We ran transition-state theory on HSE06-D3(BJ)//r2SCAN+rVV10 on the reaction O-H* + InMe3 → O-InMe2* + CH4 (InMe3 = trimethylindium) on amorphous Al2O3 with 7.2 OH per nm² (1.11 nm² cell, gas at 10 Pa) (remark: r2SCAN+rVV10 missed its lab check on sticking probabilities; includes a surface proton's move; one patch of a glass that a learned potential made; the slab has a lower form; with estimated vibrations) and found that its activation energy of the reaction from the adsorbed state, from the local Arrhenius slope at 250 °C is 0.42 eV and its common logarithm of the forward reaction rate coefficient (per second, from the adsorbed state) at 250 °C is 9.0.
When the gas-phase reaction MoCp2Cl2 → MoCpCl2 + Cp is calculated with PBE0-D3(BJ) (remark: not checked against measurements), the ΔH_rxn at 298 K is 244.5 kJ/mol and the Δ_rS(298 K, 1 bar) is 249 J/(mol K).
We ran HSE06 ΔSCF on r2SCAN geometries on an O atom (neighbours Ga at 1.84 Å (which has 4 O), Ga at 1.86 Å (4 O), Ga at 1.94 Å (3 O); 3.18 Å from the defect) at an O vacancy (charge 0; the missing O was bonded to 2 Ga and 1 Zn; nearest metals Zn at 1.6 Å, Ga at 1.6 Å, Ga at 2.7 Å, Zn at 3.7 Å and Ga at 3.7 Å) in amorphous Ga-Zn-O with Ga:Zn = 1:1 (remark: not checked against measurements; a learned potential made the glass) and found that its oxygen 1s core-level binding energy minus its mean value in the film without defects is -0.12 eV.
When an O atom (neighbours Zn at 1.96 Å (which has 4 O), Zn at 1.98 Å (4 O), In at 2.19 Å (6 O), In at 2.22 Å (4 O); 2.51 Å from the defect) at an O vacancy (charge 0; the missing O was bonded to 2 In and 1 Zn; nearest metals In at 1.6 Å, In at 1.7 Å, Zn at 2.2 Å, Ga at 3.2 Å and Zn at 3.3 Å) in low-density amorphous InGaZnO4 (5.24 g/cm³) is calculated with r2SCAN meta-GGA (remark: not checked against measurements; a learned potential made the glass; with the core hole its sign may differ), the O 1s binding energy shift without final-state effects, relative to the O average in the defect-free film is 0.15 eV and the initial-state chemical shift of the O 1s XPS binding energy from the same atom's defect-free value is 0.46 eV.
When a 4-atom silver cluster adsorbed on the hydrogen-passivated 4H-SiC(0001) surface (one H per outermost Si) (most stable structure located, not reacted with the substrate) is calculated with rev-vdW-DF2 (remark: the same calculation in r2SCAN+rVV10 missed its lab check), the binding energy per atom relative to isolated adatoms (positive = bound) is 1.11 eV, the E_detach (one atom to an isolated adatom) is 1.81 eV, the E/atom above the bulk metal is 1.41 eV, the E_b = (E_slab + n E_atom − E_cluster/slab)/n is 1.36 eV and the splitting energy into 2-atom + 2-atom adsorbed clusters is 0.96 eV.
When a Zn atom (bonded to 3 O; to 4 O without the defect; 3.50 Å from the defect) at an O vacancy holding one H (charge -1; as H on metal; the missing O was bonded to 2 In and 1 Zn; nearest metals Ga at 1.1 Å, Zn at 1.8 Å, Zn at 2.0 Å, In at 3.3 Å and Zn at 3.4 Å) in amorphous InGaZnO_x (In/Ga/Zn molar ratio 3/1/1) is calculated with HSE06 on r2SCAN geometries (remark: such values missed their lab check; a learned potential made the glass; it may ionize in a larger cell; metals trap two of the electrons, and in HSE06 such forms are almost never as stable as charge +1), the electric quadrupole interaction constant C_Q(⁶⁷Zn) is 50.3 MHz.
When Al(N(CH3)2)I2 adsorbed on Al-terminated θ-CuAl2(001) is calculated with optB88-vdW//rev-vdW-DF2 (remark: the same calculation in rev-vdW-DF2 missed its lab check), the surface binding energy of the adsorbate, E_b (negative if bound) is -2.51 eV and the formation energy E_f with respect to solid aluminum and gaseous CH4, NH3, HI and H2 is -3.10 eV.
We ran DD-r2SCAN on substitutional Co on the Hf site in m-HfO2 (total spin moment of 5 μB in the 0 charge state and 4 μB in the -1 charge state) (remark: the same atoms are lower as another defect) and found that its mass-weighted lattice relaxation ΔQ between the 0 and -1 charge states is 3.42 amu^½ Å and its ΔR_max between charge states 0 and -1 is 0.24 Å.
When gaseous POBr (name: bromooxophosphorus) is calculated with binary-encounter-Bethe (BEB) theory on Hartree-Fock orbitals with an ωB97M-V threshold (remark: not checked against measurements), the total electron-impact ionization cross section at 12 eV is 0.147 Å², the total electron-impact ionization cross section at 15 eV is 1.11 Å², the total electron-impact ionization cross section at 20 eV is 2.92 Å², the total electron-impact ionization cross section at 30 eV is 5.44 Å², the total electron-impact ionization cross section at 50 eV is 7.45 Å² and the total electron-impact ionization cross section at 70 eV is 7.85 Å².
When MoOF4 adsorbed on a full inhibitor layer of acetylacetone (enol) (bound by Hacac → C5H7O2* + ½ H2; 3.3 per nm²) on clean (110) facet of Mo (supercell area of 1.54 nm²) is calculated with transition-state theory on r2SCAN+rVV10 (remark: not checked against measurements; each molecule is taken to wait as the bound ion; the adsorbed precursor is ionized, so this holds only at about one per cell; with estimated vibrations), the Arrhenius activation energy of molecular desorption at 400 °C is 1.22 eV, the log10 of the frequency factor for molecular desorption in s⁻¹ at 400 °C is 15.9, the log10 of the rate constant for non-dissociative desorption in s⁻¹ at 250 °C is 4.2, the log10 of the rate constant for non-dissociative desorption in s⁻¹ at 400 °C is 6.8 and the log10 of the rate constant for non-dissociative desorption in s⁻¹ at 550 °C is 8.4.
We ran scalar-relativistic r2SCAN on a pair of neutral Co and Bi atoms in vacuum (lowest state found, E(AB) − E(A) − E(B)) (remark: not checked against measurements; r2SCAN's free Co atom has a configuration that isn't the lowest in CCSD(T); lacks spin-orbit coupling, which matters here) and found that its potential energy of interaction with the atoms 1 Å apart is 195.1 eV, its potential energy of interaction with the atoms 1.1 Å apart is 124.6 eV, its potential energy of interaction with the atoms 1.2 Å apart is 79.11 eV, its potential energy of interaction with the atoms 1.3 Å apart is 50.71 eV, its potential energy of interaction with the atoms 1.4 Å apart is 32.81 eV and its potential energy of interaction with the atoms 1.5 Å apart is 20.76 eV.
When the band of the Si-O stretch of OH bonded to Si (mixed with the motion of the slab's own bonds; the higher in wavenumber of 2 such; one mode per cell) at the reacting site after the step Hf-O-H* + ZrCl4 → Hf-O-ZrCl3* + HCl (earlier: HfCl4 binds at O-H and loses Cl as HCl, then H2O replaces the grafted group's Cl with OH, releasing HCl (three times)) on (101) surface of α-cristobalite SiO2 with 4.9 Q³ silanols/nm² (simulation cell of 1.6 nm²) is calculated with DFT (PBEsol) (remark: not checked against measurements; the product may have lower forms; rough, from few k-points), the integrated IR absorption intensity per cell, summed over both in-plane polarisations is 23 km/mol.
We ran rev-vdW-DF2 on CH3CH(a) → CH2CH(a) + H(a) on CoSi2(110)-Co/Si (remark: not checked against measurements) and found that its reaction energy at infinite separation of the adsorbed species is 0.25 eV.
We ran r2SCAN+rVV10//rev-vdW-DF2 on the elementary step Ir(cyclo[CCHCHCHCH])(CO)2(ads) → Ir(CO)2(ads) + cyclo[CCHCHCHCH](ads) on the Ir(211) surface (remark: this method puts whole depositions too far uphill) and found that its reaction energy at infinite separation of the adsorbed species is -0.06 eV.
We ran rev-vdW-DF2 on the surface reaction TiHNCl(ads) → TiHCl(ads) + N(ads) on TiN(100) with mixed N/Ti termination (remark: this method puts whole depositions too far uphill) and found that its reaction energy at infinite separation of the adsorbed species is 2.83 eV.
We ran r2SCAN+rVV10//rev-vdW-DF2 on atomic O overlayer on the Al-Ni co-terminated (110) face of NiAl (A = 0.94 nm²) (remark: not checked against measurements) and found that its E_f per adsorbate at 1.1 nm⁻² (average, referenced to O2(g)) is -3.32 eV, its E_f per adsorbate at 4.3 nm⁻² (average, referenced to O2(g)) is -3.70 eV and its E_f per adsorbate at 8.5 nm⁻² (average, referenced to O2(g)) is -3.69 eV.
We ran PBE0-D3(BJ)//ωB97X-D3(BJ) on the gas-phase dissociation IrCp(PH3) → IrCp + PH3 (remark: not checked against measurements) and found that its dissociation energy at 0 K is 2.46 eV.
When Zn on Cu's site in Cu (space group Fm-3m) (108-site supercell) is calculated with r2SCAN meta-GGA, the Bader charge on Zn is 0.28 e, the minimum Zn-Cu distance is 2.54 Å, the Zn off-site displacement is 0.00 Å, the Zn coordination number (CN) is 12, the defect relaxation volume is 2.0 Å³ and the one-third of the trace of the elastic dipole tensor is 2.1 eV.
We ran PBEsol on rescaled r2SCAN geometries on a free-standing 0.19 nm thick (100) film of Rh (space group No. 225) (1 ML, T = 300 K, I ∥ [001]) (remark: not checked against measurements) and found that its ballistic conductance per unit width is 7.34 G₀/nm, its ballistic electrical conductance divided by cross-section area is 3.01 ×10¹⁵ S/m², its ratio of ballistic conductance per cross-sectional area to that of the bulk is 1.26, its ratio of electrical conductivity to that of the bulk for a common constant relaxation time is 1.12 and its majority-spin ballistic conductance fraction G_maj/(G_maj + G_min) is 33 %.
We ran RPBE on Si substituting for Ti at the asymmetric 82° grain boundary (-1 3 -2)/(-1 0 1) in C54 TiSi2 (lowest arrangement found, 4.97 antisite atoms per nm², with a the shortest axis and c the longest) (remark: not checked against measurements) and found that its mean energy of segregation per antisite defect from a substitutional lattice site in bulk TiSi2 (negative if exothermic) is -1.66 eV.
When hcp Ru(0001) roughened by 0.5 monolayer of its own atoms on random lattice sites (arithmetic mean, n = 2 samples, simulation cell 101 Å² in area) is calculated with PBEsol + Boltzmann transport (remark: the same calculation in r2SCAN missed its lab check), the diffusivity of surface scattering, 1 - p (0 if perfectly specular) is 0.788 and the dρ/d(1/t) per surface in the thick-film limit is 5.66 μΩ cm nm.
When a rutile TiO2 supercell (16 formula units) with 1 Al and 1 V substituting for Ti atoms (Cm symmetry, lowest in energy of the configurations tested, zero-stress cell, axes as in ideal rutile (a ≤ b), single domain at constant strain and 0 K) is calculated with DFT-LDA (remark: the same calculation in r2SCAN+rVV10 missed its lab check; the cell is polar, so this may be a frozen ferroelectric's response; undoped rutile TiO2 comes out much too soft), the c-axis relative permittivity between −1 and +1 MV/cm is 161, the field-induced polarisation along c at 1 MV/cm, stiffer sense is 14.12 μC/cm2, the stored energy density at 1 MV/cm along c (stiffer field polarity) is 6.41 J/cm³, the ΔP_c at 1 MV/cm (E ∥ c, softer sense) is 14.25 μC/cm2 and the volumetric energy density stored on charging to 1 MV/cm along c with the softer bias polarity is 6.83 J/cm³.
We ran r2SCAN+rVV10//rev-vdW-DF2 on PF3 adlayer on Si-terminated NiSi2(111) (A = 1.15 nm²) (remark: not checked against measurements; at best metastable in rev-vdW-DF2) and found that its integral adsorption energy per adsorbate at 0.9 nm⁻² (negative if bound) is -0.24 eV.
When substitutional Ge next to H in an interstitial position in diamond cubic Si (space group No. 227) (charge -1, atom: Si with 1 H at 1.64 Å, 3 Si at 2.34 Å and 1 Ge at 2.58 Å, 1.6 Å from the defect) is calculated with r2SCAN ΔSCF (remark: such values missed their lab check; one k-point can split like atoms by about 0.3 eV; the frozen core may make Si's shifts 10 to 20% too large), the initial-state contribution to the Si 2p core-level shift relative to the perfect crystal is -0.46 eV and the final-state term of the Si 2p CLS (referenced to the defect-free bulk) is 0.00 eV.